First-principles data

[DFT-r2SCAN] U2In3Sn3 (space group Pmmm, #47): U 6d partial density of states at the Fermi level per eV per U atom = 0.39, U 5f partial density of states at the Fermi level per eV per U atom = 0.86, In 5s partial density of states at the Fermi level per eV per In atom = 0.090, In 5p partial density of states at the Fermi level per eV per In atom = 0.23, Sn 5s partial density of states at the Fermi level per eV per Sn atom = 0.058, Sn 5p partial density of states at the Fermi level per eV per Sn atom = 0.26
[r2SCAN+rVV10] RbPbAsCl6 (space group P312, #149): cell volume per atom = 32.5 Å³/atom
[DFT-HSE06] Cd2OS (space group I-42d, #122): calculated lowest direct bandgap = 1.32 eV, bandgap calculated with spin–orbit coupling (SOC) = 1.32 eV
[DFT-r2SCAN] ZrTi3 (space group Cmcm): average Bader volume per Zr atom = 23.8 Å³, average Bader volume per Ti atom = 17.2 Å³
[r2SCAN+rVV10] Sc7CBr12 (space group R3): me* (DOS) = 6.2 mₑ, effective conduction band density of states (300 K) = 3.9e+20 cm⁻³, CB1–CB2 separation within the CBM spin channel = 0.00 eV, effective mass of holes = 9.4 mₑ, hole DOS effective mass = 4.9 mₑ, effective density of states in the valence band at 300 K = 2.8e+20 cm⁻³
[r2SCAN+rVV10] Ni2SnTe2 (space group P63/mmc): average Bader charge of Ni = -0.19 e, average Bader charge of Sn = 0.57 e, average Bader charge of Te = -0.09 e
[r2SCAN+rVV10] PdSb4 (space group P21/c, #14): mean imaginary part of the interband dielectric function from 800 to 2500 nm = 31
[r2SCAN+U+rVV10] CsV2Cl6 (space group C2/m): site-projected magnetic moment of V = 2.15 μ_B
[DFT-r2SCAN] Hf4CrZn3 (space group P4/mmm): bulk modulus = 125 GPa
[r2SCAN+rVV10] GeAs (space group R-3m, #166): imaginary part of the dielectric constant due to interband transitions at 0.5 eV = 0.01, imaginary part of the dielectric constant due to interband transitions at 0.75 eV = 0.06, imaginary part of the dielectric constant due to interband transitions at 1 eV = 0.18, imaginary part of the dielectric constant due to interband transitions at 1.25 eV = 0.47, imaginary part of the dielectric constant due to interband transitions at 1.5 eV = 0.66, imaginary part of the dielectric constant due to interband transitions at 2 eV = 5.6
[DFT-r2SCAN] ScCrFe (space group C2/m, #12): average Bader volume per Sc atom = 11.7 Å³, average Bader volume per Cr atom = 17.0 Å³, average Bader volume per Fe atom = 18.8 Å³
[r2SCAN+U] KLi2UBr6 (space group C2/c): average Bader volume per K atom = 22.2 Å³, average Bader volume per Li atom = 4.0 Å³, average Bader volume per U atom = 23.2 Å³, average Bader volume per Br atom = 45.5 Å³
[DFT-r2SCAN] BaPd2Zn3 (space group Cmcm): Ba 5d partial density of states at the Fermi level per eV per Ba atom = 1.05, Pd 4d partial density of states at the Fermi level per eV per Pd atom = 0.18, Zn 3d partial density of states at the Fermi level per eV per Zn atom = 0.009
[DFT-r2SCAN] Mg4Ag2Zn3 (space group P-3m1, #164): reflectivity (450 nm) = 83 %, reflectivity (550 nm) = 81 %, reflectivity (633 nm) = 79 %, reflectivity (650 nm) = 79 %
[DFT-r2SCAN] SrNiRhSn2 (space group P4/nmm, #129): reflectivity (450 nm) = 47 %, reflectivity (550 nm) = 51 %, reflectivity (633 nm) = 58 %, reflectivity (650 nm) = 59 %
[DFT-r2SCAN] YbPd3 (space group Pm-3m, #221): density of electronic states at εF = 1.72 per eV per atom
[DFT-r2SCAN] Bi2GaAlO6 (space group P21/c): VB1–VB2 splitting = 0.00 eV
[r2SCAN+rVV10] Na2HgAuBr6 (space group P1, #1): electron effective mass along a direction 11° from [011] = 3.0 mₑ, electron effective mass along a direction 8° from [01−1] = 10 mₑ
[r2SCAN+U+rVV10] RbCdCo2Br8 (space group R-3, #148): NN Co–Br separation = 2.37 angstrom, NN Cd–Br separation = 2.76 angstrom, NN Rb–Br separation = 3.72 angstrom
[r2SCAN+rVV10] Zr(IO3)4 (space group P4/n, #85): E_form = -0.95 eV/atom
[DFT-r2SCAN] CaCo2Ga2B (space group P4/mmm, #123): reflection dip wavelength λ_dip = 490 nm, dip reflectance = 32 %
[DFT-r2SCAN] Pd3Sb2S2 (space group I213, #199): average Bader volume per Pd atom = 17.5 Å³, average Bader volume per Sb atom = 23.2 Å³, average Bader volume per S atom = 20.7 Å³
[r2SCAN+U] BaFe(AsO4)2 (space group C2/m, #12): [10−1] hole mass = 5.3 mₑ, hole effective mass along the b axis = 9.3 mₑ, [101] hole mass = 50 mₑ
[DFT-r2SCAN] Sr3CaNi (space group Pm-3m, #221): ε′(633 nm) = -7.7, imaginary permittivity ε″ at 633 nm = 7.5